Simulation summary

formula; symmetry; functional; remark; E_form [eV per atom]; expt.
ordered Mg₀.₅Zn₀.₅SiP₂; No. 82; PET-MAD-S 1.6+D3(BJ) (machine-learned potential); -; -0.45; -
GeSn3; I-42d; PBEsol; -; 0.02; -
CaAl₂Si₂O₈; No. 147; RPA@r2SCAN; -; -3.30; CaAl2Si2O8 (anorthite, P-1): formation enthalpy -4234 kJ/mol (298.15 K)
ordered KSe₀.₅S₀.₅; No. 186; optPBE-vdW; -; -1.06; -
H₂GaCl₅; No. 1; rVV10; -; -0.91; -
Hg6S5Se; P31m; mBEEF; doubtful: it includes the strain energy of another functional's geometry; -0.16; -
ordered In₀.₂Al₀.₈Sb₀.₂As₀.₈; No. 160; vdW-DF3-opt1; -; -0.35; -
Mg5TaO6; C2/m; r2SCAN+rVV10; doubtful: a missing or small moment may come from starting with too little spin, or none; -2.46; -
NaAgS; No. 129; revTPSS; -; -0.59; -
Cu₂InBS₄; No. 82; PBEsol; -; -0.45; -
CuPSe; Pnma; PBEsol; -; -0.14; -
LaPdGa₆; No. 123; SevenNet-l3i5 (machine-learned potential); -; -0.53; -